DFT results

Q: What does DFT-r2SCAN give for SrRhPdSn2 (I-4m2, no. 119)?
A: The energy of formation is -0.66 eV per atom.

Task: estimate the r2SCAN+rVV10 result for C2H3CuN4 (P21/c, no. 14).
Answer: bulk modulus 37 GPa

Task: estimate the DFT-r2SCAN result for Sc4ZrPt5 (P4/mmm).
Answer: reflectance (450 nm) 17 %, reflectance (550 nm) 58 %, reflectance (633 nm) 63 % and reflectance (650 nm) 65 %

Q: What does DFT-r2SCAN give for Sc6CoP2 (P-62m)?
A: The field gradient Vzz (Co) is 3.90 ×10²¹ V/m², the field gradient's asymmetry (Co) is 0.00, the quadrupole coupling size (Co) is 39.6 MHz, the highest NQR line (Co) is 8.49 MHz, the field gradient Vzz (P) is -0.09 ×10²¹ V/m² and the field gradient's asymmetry (P) is 0.00.

Q: What does r2SCAN+rVV10 give for CaIn2Bi3 (C2/c)?
A: The colour CIELAB (L*) is 88, the colour CIELAB (a*) is 0.00, the colour CIELAB (b*) is 2 and the colour CIELAB (C*) is 2.

Q: What does DFT-r2SCAN give for LiCaPO4 (P31c)?
A: The mean electron mass is 0.61 electron masses.

Q: What does DFT-r2SCAN give for Sc8CoPt2 (C2/m)?
A: The field gradient Vzz (Co) is -2.82 ×10²¹ V/m², the field gradient's asymmetry (Co) is 0.09, the quadrupole coupling size (Co) is 28.6 MHz and the highest NQR line (Co) is 6.12 MHz.

Task: estimate the DFT-r2SCAN result for Tb2Pt9Ge3 (C2/c, no. 15).
Answer: nearest neighbours (Pt–Ge) 2.46 Å and nearest neighbours (Tb–Pt) 2.94 Å

Task: estimate the DFT-r2SCAN result for ZrNi5Si2 (Immm, no. 71).
Answer: width of hyperbolic range 0.00 eV and mean interband ε2 from 800 to 2500 nm 43

Task: estimate the DFT-r2SCAN result for Eu2Pt4AlSi3 (P-4m2, no. 115).
Answer: states at the Fermi level per eV per atom of its element (Eu 5d) 0.49, states at the Fermi level per eV per atom of its element (Eu 4f) 1.61, states at the Fermi level per eV per atom of its element (Pt 5d) 0.32, states at the Fermi level per eV per atom of its element (Al 3p) 0.45 and states at the Fermi level per eV per atom of its element (Si 3p) 0.38

Task: estimate the r2SCAN + spin-orbit coupling result for CsKCa2Bi2 (P4mm, no. 99).
Answer: valence spin splitting 0.00 meV, conduction spin splitting 6 meV and conduction spin splitting coefficient α 0.34 eV Å

Task: estimate the r2SCAN+rVV10 result for C12H21NO (P-1, no. 2).
Answer: electron density of states mass 3.8 m_e, effective density of conduction states at 300 K 1.8e+20 per cm³, distance to the next conduction band 0.08 eV, hole mass 17 m_e, hole density of states mass 14 m_e and effective density of valence states at 300 K 1.3e+21 per cm³

Q: What does DFT-r2SCAN give for MnPd6Al (P4/mmm)?
A: The mean Bader basin volume (Mn) is 10.9 Å³, the mean Bader basin volume (Pd) is 16.5 Å³ and the mean Bader basin volume (Al) is 7.1 Å³.

Q: What does DFT-r2SCAN give for NaLiBa2H6 (Fm-3m, no. 225)?
A: The distance to the next valence band is 1.12 eV.

Task: estimate the DFT-r2SCAN result for Ba3CeSn2O9 (P-3m1, no. 164).
Answer: energy of formation -2.80 eV per atom

Q: What does DFT-r2SCAN give for Mg6Ag10In (P-31m, no. 162)?
A: The interband ε2 (3 eV) is 4.4 and the interband ε2 (5 eV) is 2.6.